Calculated properties

| Formula | Symmetry | System | Theory | Remark | Result |
|---|---|---|---|---|---|
| WAl₁₂ | Im3̄ | neutral B in an interstitial position, 26 atoms per supercell | PBE | - | density of states within about 0.4 eV of the Fermi level 0.296 states/eV per atom |
| Fe4Ni3 | C2/m | (110) surface, 7.9 Å film | PBE | - | density of states within about 0.2 eV of the Fermi level 1.056 states/eV per atom; spin polarisation near the Fermi level -62.44 %; largest spin moment on one atom 2.740 μB |
| CoFe | Cmme | (010)-oriented surface, 7.9 Å thick layer | WC | - | magnetic moment 2.21 μB/atom |
| MoPt2-type VPt₂ | Immm | (010)-oriented surface, 7.6 Å thick layer | PBE | - | density of states within about 0.2 eV of the Fermi level 1.129 states/eV per atom |
| ScNbC₂ | R3̄m | neutral Sc monovacancy, biaxially strained by +1% in the (0001) plane ({111} in cubic notation), cell of 28 atoms, elemental reference states | PBEsol | - | formation energy 8.21 eV |
| InAl₂P₂As | P3m1 | O-on-P substitution (next to 1 Al and 3 In), 1 of 8 replaced | PW91 | doubtful: it includes the strain energy of another functional's geometry | substitution energy -1.75 eV |
| Mg₆SiSnGe | Imm2 | (100)-oriented surface, 9.2 Å thick layer | PBE | - | electron affinity 3.38 eV |
| spinel FeIn₂S₄ | - | - | MS2 | doubtful: it includes the strain energy of another functional's geometry | formation energy -0.53 eV/atom |
| MoO₃ | P4/nmm | - | MACE-MPA-0 (machine-learned potential) | - | highest zone-centre vibration of the computed cell 1011 cm⁻¹ |
| Ta₂W₂GeSi₇ | Imm2 | neutral Si monovacancy (site 4 of 7), 24 atoms per supercell | TPSS | - | density of states within about 0.4 eV of the Fermi level 0.375 states/eV per atom |
| GeAsSe | - | sheet | PBEsol | - | electron affinity 3.79 eV |
| W₃MoS₂Se₆ | Pm | As-on-Se substitution (site 5 of 6), 1 of 12 replaced | PBE+D3(BJ) | - | lattice constant a 5.628 Å; lattice constant b 3.253 Å; lattice constant c 12.54 Å; mean distance from the doped site to its 3 nearest neighbours 2.542 Å; change in volume per atom -0.590 % |